DFT results

Compound, Case, Functional, Remark, Result
the aqueous cleavage of the Si-N bond of Si(NH2)3-NHSiH3 (a cluster model of silicon nitride) by HF with HCl, "3 further explicit waters, etchant at 1 mol/L, its parts already together, associative path", PBE0-D3(BJ)/SMD//B3LYP-D4, "this method missed its lab check; the change with temperature is unreliable; probably overstates the barrier, as another protonated group would leave first; ωB97M-V's Si-N barriers are far below those from measured etch rates", "log10 of the Eyring rate per bond in s⁻¹ (80 °C, 1 mol/L of preassociated etchant) 3.7"
the aqueous cleavage of the Ti-O bond of Ti(OH)3-OSi(OH)3 (a cluster model of a silicate of Ti) by H3PO4, "3 further explicit waters, etchant at 1 mol/L, a path on which the metal first binds the new group", r2SCAN-D4/SMD//B3LYP-D4, "this method missed its lab check; the change with temperature is unreliable; the metal has fewer neighbors than in many solids, so may react far more easily than its film; the metal may hold too few waters; ωB97M-V's barriers on metals are below measured ones; forms with a further bridge, which can be much lower, were left out", "log10 of the Eyring rate per bond in s⁻¹ (80 °C, 1 mol/L of etchant) 5.7; log10 of the Eyring rate per bond in s⁻¹ (160 °C, 1 mol/L of etchant) 7.1"